Computed values

At the r2SCAN-D4//ωB97X-D3(BJ) level, the gas-phase dissociative electron attachment e⁻ + MoCpCl(CO) → MoCl(CO)⁻ + Cp (remark: not checked against measurements) shows a thermochemical threshold at 0 K of 2.20 eV.
According to ωB97M-V//ωB97X-D3(BJ), the gas-phase dissociative electron attachment e⁻ + Ta(NtBu)Br → TaBr⁻ + NtBu (remark: not checked against measurements; a ground state's spin is unsure; spin-contaminated) has a thermochemical threshold at 0 K of 4.54 eV.
According to PBE0-D3(BJ)//ωB97X-D3(BJ), the gas-phase ion-pair formation e⁻ + FeCpCl(CO) → FeCpCl⁻ + CO⁺ + e⁻ (remark: not checked against measurements; a ground state's spin is unsure) has a thermochemical threshold at 0 K of 13.27 eV.
According to ωB97M-V//ωB97X-D3(BJ), the gas-phase reaction e + YO → Y⁺ + O + 2e (remark: not checked against measurements; a ground state's spin is unsure; spin-contaminated) has a thermochemical threshold at 0 K of 13.09 eV.
At the PBE0-D3(BJ)//ωB97X-D3(BJ) level, the gas-phase ion-pair dissociation e⁻ + CCl2I2 → CCl2I⁺ + I⁻ + e⁻ (remark: not checked against measurements) shows a thermochemical threshold at 0 K of 6.37 eV.
At the B2GP-PLYP-D3(BJ)//ωB97X-D3(BJ) level, the gas-phase dissociative ionization e⁻ + CH2C≡CH → C2H + CH2⁺ + 2 e⁻ (parent molecule: propargyl radical) (remark: not checked against measurements) shows a thermochemical threshold at 0 K of 16.59 eV.
According to PBE0-D3(BJ)//ωB97X-D3(BJ), the gas-phase dissociative electron attachment e⁻ + RhCp(CO)(PMe3) → Rh(CO)(PMe3)⁻ + Cp (remark: not checked against measurements) has a thermochemical threshold at 0 K of 2.65 eV.
At the r2SCAN-D4//ωB97X-D3(BJ) level, electron ionization of gaseous WF3(NH2) with neutral loss of WF3 to leave NH2⁺ and 2 free electrons (remark: not checked against measurements; a ground state's spin is unsure) shows a thermochemical threshold at 0 K of 14.78 eV.